Simulation summary

Crystal, Method, Remark, Gravimetric density [g/cm^3], Young's modulus E [GPa], Average cation coordination, Average bond length [Å], Formation energy [eV/atom]
melt-quenched amorphous 67HfO2·27TiO2·6ZnO, r2SCAN+rVV10, a learned potential made the glass, 7.807, 127, 5.98, 2.053, -3.51
melt-quenched amorphous 79.5HfO2·13.6Al2O3·6.8ZrO2, r2SCAN+rVV10, a learned potential made the glass, 8.114, 158, 6.04, 2.057, -3.62